Computed values

1. C₂₈H₁₈P₆ (space group P1̄): N12-SX computed band gap 1.9 eV
2. CF₃I (space group Cmce), under 0.5 GPa: HISS computed smallest direct gap 5.208 eV, hole mass (harmonic mean over directions) 1.610 m_e